Calculated properties

| formula | system | theory | remark | result |
|---|---|---|---|---|
| OH-terminated α-cristobalite SiO₂(101) with 4.9 OH nm⁻² as single silanols | reaction O-BEt2* + NH3 → O-BEt(NH2)* + C2H6 (co-reactant's ligand exchange; following O-H* + BEt3 → O-BEt2* + C2H6; the grafted B is bonded to one O of the surface), 1.63 nm² cell | HSE06-D3(BJ)//r²SCAN+rVV10 with a CCSD(T) cluster correction | not checked against measurements | adsorption energy prior to reaction (negative values indicate binding) -0.89 eV; ΔE from infinitely separated reactants to infinitely separated products -1.16 eV; pre-desorption reaction energy E_rxn (vs. separated reactants) -1.14 eV; desorption energy of the gas-phase product -0.03 eV |
| amorphous In-Zn oxide (In:Zn = 1:2) | nearest metal to an H on metal at interstitial H (charge -1) | HSE06 ΔSCF on r²SCAN geometries | not checked against measurements; a learned potential made the glass; without the cell's charged background, about 0.2 eV higher per unit of positive charge; some sites may ionize in a larger cell; some sites aren't minima in HSE06; some sites include a lasting rearrangement of the glass; most sites probably have a lower form | Zn 2p BE shift vs. the defect-free film's Zn mean (average of 24 Zn sites) 0.01 eV; minimum Zn 2p core-level binding-energy shift over 24 Zn sites (relative to the Zn mean in the defect-free film) -0.44 eV; Zn 2p binding energy minus its mean over Zn atoms in the defect-free film, highest of 24 sites where the atom in question is Zn 0.43 eV; Zn 2p core-level shift (CLS) from the mean Zn 2p binding energy of the defect-free film, averaged over the 15 sites with 3 O and 1 H nearest neighbours 0.07 eV; Zn 2p core-level shift (CLS) from the mean Zn 2p binding energy of the defect-free film, averaged over the 9 sites with 4 O and 1 H nearest neighbours -0.08 eV |
| GaN(101̄0) (clean surface) | reacted HCl (split into Cl (on Ga) and H (on N)), coverage 1.01 per nm² | r²SCAN on r²SCAN+rVV10 geometries | other products may be lower | adsorption-induced vacuum level shift ΔE_vac (relative to the surface without adsorbate) 0.46 eV |
| InP | nitrogen incorporated on the phosphorus sublattice next to an interstitial hydrogen atom, charge +1, C3v symmetry, local vibrational mode: the highest of 4, mainly a stretch of N-H | PBEsol at r²SCAN's lattice | - | harmonic vibrational frequency (64-site supercell, single k-point) 3248 1/cm |
| bare W(110) | reaction F* + SiMe3* → SiMe3F (ligand's removal by a reducing agent's fragment; following SiMe3F → SiMe3* + F*; the grafted Si is bonded to three W of the surface), 1.13 nm² cell | r²SCAN+rVV10 | not checked against measurements; other bonds change too | reaction energy ΔEr to the isolated products 1.40 eV; pre-desorption reaction energy (to adsorbed products) 0.11 eV; desorption energy of the gaseous product 1.29 eV |
| cyclohexa-1,3-diene on Ru(0001) bearing 2.9 preadsorbed CH₂CHCH₂ per square nanometre | 1.02 nm² cell, chd: 1,3-cyclohexadiene | rev-vdW-DF2 | this method missed its lab check on clean surfaces | Ead (negative = bound) -1.75 eV; shift in adsorption energy vs. the clean surface (positive if weaker) 0.72 eV |
| polar orthorhombic Hf₀.₂₅Zr₀.₇₅O₂ (space group 29) with cation-site Ga at 12.5% and compensating O vacancies on 3.12% of the O sublattice | stress-free, one quasi-random Zr21Hf7Ga4O62 cell | LDA | not checked against measurements; the polar phase is strongly distorted | a-axis length 5.195 angstrom; unit-cell edge b 4.987 angstrom; c-axis lattice parameter 5.022 angstrom |
| H₂O* → OH* + H* on Ir(211) already carrying 14.6 × 10¹⁴ F adatoms/cm² | 1.09 nm² cell | rev-vdW-DF2 | this method missed its lab check on clean surfaces' barriers; the layer has a lower arrangement that the search missed; the barrier may be too high, as the path starts above the reactants' lowest state; the layer rearranges into a higher form than its reference, and a lower one may exist | forward barrier Ea,fwd, referenced to the adsorbed reactant 2.61 eV; ETS relative to the gas-phase reactant 0.73 eV; transition-state energy relative to that on the clean surface, both referenced to the gas phase 0.84 eV |